Simulation summary

tetragonal BaZnAsH (P4/nmm) was studied in r²SCAN, where its net spin moment equals 0.00 μB per atom.

orthorhombic LaMoN$_3$ (Pbcm) was studied in r²SCAN, where its net spin moment equals 0.00 μB per atom.

hexagonal Na$_4$Ba$_3$N (P6$_3$/m) was studied in r²SCAN, where its net spin moment equals 0.00 μB per atom.

orthorhombic Sm$_2$VRh$_3$Si$_4$ (C222) was studied in r²SCAN (remark: 4f moments left out), where its net spin moment equals 0.00 μB per atom.

monoclinic Cu$_3$Mn$_2$O$_4$F$_2$ (C2/m) was studied in r²SCAN+rVV10, where its net spin moment equals 0.64 μB per atom.

rhombohedral Zr$_3$N$_4$ (zirconium(IV) nitride) (R$\bar{3}$) was studied in PBE, where its net spin moment equals 0.00 μB per atom.

Within r²SCAN, NaCd3 (Fm-3m) is found to have a net spin moment of 0.00 μB per atom.

trigonal Gd$_2$AsCl$_2$ (P$\bar{3}$m1) was studied in r²SCAN+rVV10, where its net spin moment equals 0.00 μB per atom.

Within r²SCAN, trigonal MnFe$_2$Ir$_3$ (P$\bar{3}$m1) (remark: the magnetic order is undecided) is found to have a net spin moment of 0.71 μB per atom.

Within r²SCAN+rVV10, orthorhombic MnSeO$_4$ (manganese selenate) (Cmcm) is found to have a net spin moment of 0.00 μB per atom.

EuTaO3 (Pm-3m) was studied in r²SCAN (remark: the magnetic order is undecided), where its net spin moment equals 1.40 μB per atom.

Within r²SCAN, cubic Na$_4$Al$_3$Si$_3$O$_{12}$Br (P$\bar{4}$3n) is found to have a net spin moment of 0.00 μB per atom.